First-principles data

Task: estimate the r2SCAN molecular dynamics result for the recoil ejection of N from the surface of bare GaN(10-10) slab (0.99 nm² slab at 0 K, outermost N with 3 bonds to substrate Ga, launched at 8.135 eV along the outward normal, single run).
Answer: surface-normal KE of N (t = 5.2 fs) 7.00 eV, surface-normal KE of N (t = 11.2 fs) 4.32 eV, surface-normal KE of N (t = 17.76 fs) 2.62 eV, surface-normal KE of N (t = 27.1 fs) 1.86 eV, surface-normal KE of N (t = 37.62 fs) 1.31 eV and surface-normal KE of N (t = 51.27 fs) 0.86 eV